First-principles data

Formula, Case, Theory, Remark, Surface energy [J m-2]
(001) surface of rutile (P42/mnm) GeO2, "at a water chemical potential of -1.0 eV relative to the isolated molecule at 0 K, lowest termination found", r²SCAN+rVV10, this method missed its lab check, 1.22
(100) surface of rock salt (Fm-3m) AlN, "at a water chemical potential of -1.0 eV relative to the isolated molecule at 0 K, lowest termination found", r²SCAN+rVV10, this method missed its lab check, 0.29
the (011) surface of antipolar orthorhombic (Pbca) Hf0.5Zr0.5O2, "long axis a, with water at a chemical potential of -1.0 eV from a free molecule's energy at 0 K, lowest termination found", r²SCAN+rVV10, this method missed its lab check, 1.22